First-principles data

1. O vacancy near the interface of an amorphous SiO2 layer on a MoS2 monolayer, 1.8 Å deep in a-SiO2, measured from interface 1: r2SCAN+rVV10 (remark: one site in one model; includes a wider rearrangement of the stack; the same calculation in HSE06 missed its lab check) (+2/0) charge transition level above the VBM of monolayer MoS2 0.24 eV
2. interstitial H defect in the near-interface region of an amorphous Al2O3/monolayer MoS2 stack, d = 2.4 Å from interface 1 into a-Al2O3, bonding: 1 O (q = +1), 1 H (q = -1): HISS (remark: one site in one model; one charge is only metastable; the defect moves or rebonds away from this site; its depth differs with its charge; the same calculation in HSE06 missed its lab check) (+1/-1) charge transition level above the VBM of monolayer MoS2 3.01 eV
3. S on O's site near the interface of amorphous HfO2 on monolayer MoS2, 1.4 Å into the amorphous HfO2 from interface 2, at a site bonded to 3 Hf: r2SCAN+rVV10 (remark: one site in one model; a metastable level in HSE06; a nearby site is lower; a lower state of another sort isn't counted; includes a wider rearrangement of the stack; its depth differs with its charge; the same calculation in HSE06 missed its lab check) (+4/+3) charge transition level above the VBM of monolayer MoS2 0.77 eV